Computed values

- triclinic MgNiIn4Al4F30(1 1 -2) surface [P-1]: r2SCAN+rVV10 (remark: about 0.9 eV more on a face of like energy) VBM depth below vacuum (semi-local functional) 9.86 eV, χ (semilocal DFT) 8.05 eV
- rhombohedral ScGe6Te2 [R-3m]: DFT (r2SCAN) ρ_calc 5.22 g/cm³, energy above the convex hull of competing phases 37 meV per atom, E_coh 3.91 eV/atom, Fermi-level density of states 0.07 per eV per atom
- Pb3SnTe4 [P4/mmm]: r2SCAN+rVV10 formation energy from the elements -0.43 eV/atom
- monoclinic yttrium copper scandium sulfide (YCu2ScS4) [P21/m], (1 0 1) surface: DFT (r2SCAN) surface energy γ 0.57 J/m2
- tetragonal neodymium iron silicide (NdFe2Si2) [I4/mmm]: DFT (r2SCAN) (remark: 4f moments left out) largest atomic magnetic moment 2.66 Bohr magnetons, magnetization 0.72 T, modulus of the electron spin polarization P(EF) 12 %, energy of the lowest non-ferromagnetic order relative to the ferromagnetic state 28 meV per magnetic atom
- orthorhombic Ti(OH)4 [Fdd2]: r2SCAN+U+rVV10 net magnetic moment μ 0.00 μB per atom
- orthorhombic aluminum bismuth antimonide (Al4BiSb3) [Pmn21], (1 1 0) surface: r2SCAN+rVV10 surface energy γ 0.65 J/m2
- monoclinic magnesium zinc oxide (Mg4Zn3O7) [C2/m], (4 0 1) surface: DFT (r2SCAN) valence band maximum below the vacuum level 4.71 eV
- monoclinic Cu4GeS4 [P21/c]: DFT (r2SCAN) V/N 17.4 Å³/atom
- LiNi8Ga3O16 [Pm]: r2SCAN+U bulk elastic modulus 189 GPa
- HfSnO3 [P21/c]: DFT (r2SCAN) formation energy from the elements -2.80 eV/atom
- triclinic indium bismuth oxide (In27Bi25O) [P1], (0 0 1) surface: RPBE E_ads(H) from RPBE -0.33 eV, RPBE adsorption energy of OH 0.21 eV, relative adsorption energy Ead(H) − Ead(OH) at the RPBE level -0.55 eV